Task: estimate the B3LYP-D4/C-PCM with 12 explicit outer waters result for aqueous [Sn(NH3)3(H2O)2]²⁺ (roughly square pyramidal, singlet).
Answer: average Sn–N distance for coordinated ammonia 2.350 Å, mean tin–oxygen distance for inner-sphere water ligands 2.842 Å, H-bond count with outer waters (solute as donor) 7 and total number of HBs accepted from the outer solvating waters 2